Simulation summary

Q: What does RPBE on r2SCAN geometries give for Be substituting for Ru at the I1 intrinsic stacking fault on (0001) in hexagonal Ru (P6_3/mmc, #194) (remark: not checked against measurements; the reference site may not be converged)?
A: The segregation energy at the site closest to the fault plane (negative = bound) is -0.118 eV and the segregation energy at the lowest-energy site near the fault (negative = bound) is -0.149 eV.

Task: estimate the r2SCAN+rVV10 result for the reaction Si-O + HF → Si-F + H-O of one molecule with one Si-O bond in Hf2Si2O5N2 (amorphous) (at one 1.68 Å bond picked as typical, with the attacked Si bonded to 2 O and 2 N, and the leaving O to 1 Si and 2 Hf at angles of 92° and 127° to the bond, at the transition state) (remark: a learned potential made the glass; other bonds change too; the highest of 2 saddles; the attacked bond doesn't fully break; a higher saddle may lie on the way).
Answer: net atomic charge on the attacked Si (Bader) 3.14 e, Bader charge on the leaving O atom -1.47 e, Bader charge on the F atom of the molecule -0.80 e and Bader charge on the transferred H atom 0.67 e

Q: What does RPBE on r2SCAN geometries give for Ag diffusion by exchange with a vacancy in cubic TiN (Fm-3m, #225) (substituting for N, as a complex with a vacant N site) (remark: not checked against measurements)?
A: The vacancy–solute binding energy, positive for attraction is 0.04 eV.

Task: estimate the LAK on r2SCAN geometries result for a Ga atom (bonded to 4 O at 1.81 to 1.85 Å) in a-InGaZnO4 at a low density of 5.24 g/cm³ (quenched, defect-free, sample ID 5) (remark: such values missed their lab check; a learned potential made the glass).
Answer: NQCC C_Q for Ga-71 12.9 MHz

Task: estimate the ωB97M-V//ωB97X-D3(BJ) result for gas-phase silyl group transfer between Pt(CH2CHCH2)2 and Si2H6 producing Pt(CH2CHCH2)(SiH3) and SiH3CH2CHCH2 (remark: not checked against measurements).
Answer: 298 K reaction enthalpy 53.1 kJ mol⁻¹, ΔG of reaction at 100 °C and 1 bar 29.8 kJ mol⁻¹, ΔG of reaction at 200 °C and 1 bar 24.6 kJ mol⁻¹, ΔG of reaction at 300 °C and 1 bar 19.7 kJ mol⁻¹ and ΔG of reaction at 400 °C and 1 bar 14.9 kJ mol⁻¹

Task: estimate the PBE0-D3(BJ)/SMD//B3LYP-D4 result for Si–N bond rupture upon H2SO4 attack on the silicon nitride model compound Si(NH2)3-NH2 in aqueous media (reactants plus 3 explicit H2O, preformed etchant complex conc. 1 M, associative mechanism, alt. to lowest path found) (remark: this method missed its lab check; ωB97M-V's Si-N barriers are far below those from measured etch rates).
Answer: effective activation Gibbs energy at 25 °C (maximum rise above the lowest preceding minimum, reactants included) 40.4 kJ mol⁻¹

Task: estimate the rev-vdW-DF2 on r2SCAN+rVV10 geometries result for one Au atom on free-standing monolayer h-BN with a six-atom hole (one ring) whose 6 rim atoms each carry one H (remark: not checked against measurements).
Answer: penetration barrier through the sheet from the landing site 0.66 eV

Task: estimate the HSE06 ΔSCF on r2SCAN+rVV10 geometries result for a Hf atom (in Cl3Hf; bonded to 3 Cl, and to 3 O of the surface) of the adsorbed product of the step O-H* + HfCl4 → O-HfCl3* + HCl on hydroxylated α-Al2O3(1-102), with 4.1 terminal OH and 4.1 bridging OH per nm² (coverage 0.82 per nm²) (remark: not checked against measurements; the product may have lower forms; less sure for a transition metal in a compound).
Answer: Hf 4f7/2 BE shift from Hf with 4 bonded Cl neighbors in HfCl4 vapor -1.69 eV

Task: estimate the BEEF-vdW on rescaled rev-vdW-DF2 geometries result for Ti in place of one Ta atom 1.2 Å below the Si-terminated TaSi2(10-12) surface (remark: the same calculation in rev-vdW-DF2 missed its lab check on pure metals).
Answer: formation energy of substitutional Ti on the Ta site (referenced to the elemental solids) -0.37 eV and energy of the impurity at this site relative to the same kind of site 4.2 Å deep (negative means more stable here) -0.20 eV

Q: What does DFT (LDA) give for wurtzite AlN doped with 8.33% La on the cation sites ((0001) thin film under -2% biaxial strain, one quasirandom Al44La4N48 supercell) (remark: not checked against measurements)?
A: The a-axis lattice constant is 3.098 angstrom and the unit-cell dimension along the c axis is 5.107 angstrom.

Q: What does CCSD(T)//ωB97X-D3(BJ) give for the gas-phase dissociation CoCp → Co + Cp (remark: not checked against measurements)?
A: The bond dissociation energy (BDE) at 0 K is 3.48 eV.

Q: What does rev-vdW-DF2//r2SCAN+rVV10 give for an inhibitor layer of acetic acid (bound by AcOH + OH* → C2H3O2* + H2O) on amorphous MoO3 with 4.1 OH per nm² (a model of molybdenum's native oxide) (1.46 nm² cell) (remark: r2SCAN+rVV10 missed its lab check on layers' densities and losses; one patch of a glass that a learned potential made)?
A: The reaction energy per newly adsorbed molecule as the surface density rises from 0 to 0.7 molecules/nm² is -0.09 eV, the reaction energy per newly adsorbed molecule as the surface density rises from 0.7 to 1.4 molecules/nm² is -0.13 eV, the reaction energy per newly adsorbed molecule as the surface density rises from 1.4 to 2 molecules/nm² is 0.50 eV, the reaction energy per newly adsorbed molecule as the surface density rises from 2 to 2.7 molecules/nm² is 0.44 eV and the reaction energy per newly adsorbed molecule as the surface density rises from 2.7 to 3.4 molecules/nm² is -0.14 eV.

Task: estimate the harmonic transition-state theory on rev-vdW-DF2 result for loss of one H atom from adsorbed CH3CC to the surface, forming CH2CC* and H*, on Al-terminated CuAl2(001) (θ phase) (remark: this method missed its lab check on barriers; the surface itself rearranges).
Answer: log10(kf/s⁻¹) at 200 °C 2.7, log10(kf/s⁻¹) at 300 °C 4.6, log10(kf/s⁻¹) at 400 °C 5.9 and log10 of the reverse reaction rate per site in s⁻¹ at unit coverages and 300 °C 4.4

Task: estimate the ωB97M-V/SMD//B3LYP-D4 result for the transition state in the aqueous cleavage of the In-O bond of In(OH)2(H2O)-OIn(OH)2(H2O) (a cluster model of In2O3) by OH⁻ (3 further explicit waters, etchant at 1 mol/L, hydrolysis; at this point: In-O breaks).
Answer: Wiberg bond order (WBO) of the indium–oxygen bond to the leaving group 0.06, IAO partial charge of the central In 1.57 e and net atomic charge of the leaving O from IAO population analysis -0.92 e

Task: estimate the r2SCAN+rVV10 result for In,Ta-codoped polar orthorhombic Hf0.5Zr0.5O2 (Pca2₁) with 12.5% In and 12.5% Ta on the cation sites (zero stress, single Hf12Zr12In4Ta4O64 SQS, single domain, axis 1 ∥ long axis, axis 3 ∥ P (fluorite reference)) (remark: not checked against measurements).
Answer: elastic stiffness C44 89 GPa, elastic stiffness C55 85 GPa and elastic stiffness C66 125 GPa

Task: estimate the PBEsol + Boltzmann transport with a constant mean free path result for Mg3Co2Ga7 (C2/c) (r2SCAN structure, axes a < c < b) (remark: not checked against measurements).
Answer: orbital contribution to the transverse MR ratio (3-axis avg., B·λ = 100 T·nm) 5.1 %, orbital contribution to the transverse MR ratio (3-axis avg., B·λ = 1000 T·nm) 110 %, three-axis-averaged longitudinal orbital magnetoresistance at Bλ = 100 T·nm 2.8 % and three-axis-averaged longitudinal orbital magnetoresistance at Bλ = 1000 T·nm 43 %